crystal; space group; functional; remark; result
Ir3Rb2CsS6; #8; WC; doubtful: it includes the strain energy of another functional's geometry; energy relative to the composition-weighted average of CsIrS2 and RbIrS2 in their R3m forms 3.392 meV/atom
ThAg2Rb2S4; #12; HSE; -; calculated minimum vertical band gap 2.408 eV